| Formula | Space group | Case | Functional | Result |
|---|---|---|---|---|
| Ag2MgSiO4 | I-4 | under 8 GPa | optB88-vdW | electron effective mass m* 0.39 m0 |
| CoCu6Al7 | P2/m | - | HSE | cell volume per atom 12.9 Å³ per atom |